Calculated properties

Calculations on the reaction C2H5S2* + H* → ethanedithiol at a full inhibitor layer of 1,2-ethanedithiol (bound by ethanedithiol + OH* → C2H5S2* + H2O; 2.7 per nm²) on amorphous Al2O3 surface bearing 7.2 OH groups per nm² (1.11 nm² cell) with transition-state theory on HSE06-D3(BJ)//r²SCAN+rVV10 (remark: r2SCAN+rVV10 missed its lab check on layers' densities and losses; one patch of a glass that a learned potential made; the reference surface relaxed to a lower form; the slab has a lower form) yield an Arrhenius parameter E_a for the forward rate constant at 250 °C of 0.28 eV, a common logarithm of the forward-reaction rate coefficient in s⁻¹ at 250 °C of 10.5, a log10 of the reverse rate constant in s⁻¹ at 250 °C of 10.1, a −k_B d ln k_des/d(1/T) of the gaseous product at 250 °C of 1.12 eV and a lg(k_des/s⁻¹) for gaseous product desorption, T = 250 °C of 6.7.